We ran r²SCAN on Gd2Hf2O7 (Fd-3m) and found that its mass per unit volume is 8.91 g/cm3, its energy relative to the most stable decomposition products is -2 meV per atom and its cohesive energy is 7.51 eV atom⁻¹. We ran r²SCAN+rVV10 on MgHg$_3$S$_4$ (I-42m) and found that its mass per unit volume is 6.33 g/cm3, its energy relative to the most stable decomposition products is 53 meV per atom and its cohesive energy is 2.60 eV atom⁻¹.